Computed values

We ran GGA-PBEsol on Cd3 Hg3 Se1 Te5 (Cm, #8) and found that its average volume per atom is 33.5 A^3/atom.
We ran GGA-PBE on Ta2NbVO10 (Pm) (+2% biaxial strain in the (100) plane) and found that its average volume per atom is 14.1 A^3/atom.
When As5 Ga3 In4 P2 (R3m, #160) (-1.2% equibiaxial strain in (0001)) is calculated with GGA-PBE, the average volume per atom is 25.8 A^3/atom.
We ran PET-OMAD-S (machine-learned potential) on MgSnO₃ (magnesium tin oxide) (Pm3̄m, #221) and found that its average volume per atom is 12.7 A^3/atom.
We ran LDA on PtPdNi₂Si₄ (platinum palladium nickel silicide) (Pm, #6) and found that its average volume per atom is 13.0 A^3/atom.
We ran Stillinger-Weber (force field) on CdHgSe2 (P3m1) (-0.5% biaxial strain in the (0001) plane) and found that its average volume per atom is 27.7 A^3/atom.
When the Hf-Mn-Sn compound HfMn₆Sn₆ (P6/mmm, #191) (+0.75% equibiaxial strain in (0001)) is calculated with GGA-PBE, the average volume per atom is 17.6 A^3/atom.
When Janus SnSSe is calculated with SevenNet-l3i5+D3(BJ) (machine-learned potential), the average volume per atom is 24.5 A^3/atom.